Computed values

formula; space group; theory; remark; energy of mixing from SrTiO3 and SrSnO3 in the I4/mcm structure [meV/atom]
Sr2TiSnO6; I4/m; PET-OMat-S (machine-learned potential); doubtful: the cell and its end members may not have kept one structure; 3.079